Calculated properties

Calculations on a substitutional tantalum impurity at the ruthenium site (Ta<sub>Ru</sub>) in cubic VRuF<sub>6</sub>Cl<sub>2</sub> [Fm-3m, #225] (substituted fraction x = 1/4) with DFT-PBE (remark: doubtful: the cells may be in different spin or electronic states, so their differences needn't come from the stated change) yield a substitution energy of -8.30 eV. With DFT-PBE, we obtain for a substitutional tin impurity at the scandium site (SnSc) (site 3 of 4) in monoclinic InSc<sub>4</sub>YN<sub>6</sub> [Cm, #8] (substituted fraction x = 1/8) (remark: doubtful: it includes the strain energy of another functional's geometry) a substitution energy of 5.53 eV. With DFT-PBE, we obtain for a substitutional phosphorus impurity at the carbon site (PC) (next to 6 Hf) in rhombohedral NbHf<sub>3</sub>C<sub>4</sub> [R-3m, #166] (substituted fraction x = 1/16) a substitution energy of 0.83 eV. Calculations on a substitutional silver impurity at the cadmium site (AgCd) in trigonal Zn<sub>7</sub>CdS<sub>8</sub> [P3m1, #156] (substituted fraction x = 1/4) with DFT-PBE yield a substitution energy of 1.64 eV.